[WC] Zr6PdSe2 in P-62m: mean density of states in a window of roughly ±0.2 eV centred on E_F = 0.595 states/eV per atom
[r2SCAN meta-GGA] VTiCN in R3m: mean density of states in a window of roughly ±0.2 eV centred on E_F = 0.414 states/eV per atom, mean magnitude of the group velocity on the Fermi surface = 4.343 10⁵ m/s
[r2SCAN meta-GGA] CuLaPd in P-62m: mean density of states in a window of roughly ±0.2 eV centred on E_F = 0.502 states/eV per atom
[r2SCAN meta-GGA] Ti4C2SnPb in P2/m: mean density of states in a window of roughly ±0.2 eV centred on E_F = 0.604 states/eV per atom
[r2SCAN meta-GGA] Nb2Ni2Zn3 in C2/m, ε_[010] = -1%, uniaxial: mean density of states in a window of roughly ±0.2 eV centred on E_F = 0.632 states/eV per atom, strain energy per atom = 0.606 meV atom⁻¹, uniaxial stress (+ tensile, − compressive) = -1.161 GPa
[vdW-DF2] Hf3Si in Pmmn, lattice fixed to that of Ti3Si: mean density of states in a window of roughly ±0.2 eV centred on E_F = 0.557 states/eV per atom
[r2SCAN meta-GGA] K2NiF4-type Sr2VO4, -1.5% (100) biaxial strain, out-of-plane dimension fixed: mean density of states in a window of roughly ±0.2 eV centred on E_F = 0.277 states/eV per atom, near-E_F spin polarization = 94.69 %, max. atomic spin moment m_s = 0.983 Bohr magnetons, strain energy per atom = 7.094 meV atom⁻¹, mean in-plane stress σ_∥ (positive = tensile) = -5.626 GPa
[r2SCAN meta-GGA] Ni4Cu2InGa in I4/mmm, lattice fixed to that of Pt4Cu2InGa: mean density of states in a window of roughly ±0.2 eV centred on E_F = 0.420 states/eV per atom, max. atomic spin moment m_s = 0.000 Bohr magnetons